(001) surface of P-containing Si at +3.5% strain and a relative Sb chemical potential of −0.44 eV by LDA => γ 0.865 J m-2, chemical potential Δμ at clearing -0.960 eV, average surface stress 0.400 N/m, distance to the nearest boundary in the phase diagram 0.47 eV, energy change upon segregation ΔE_seg -0.413 eV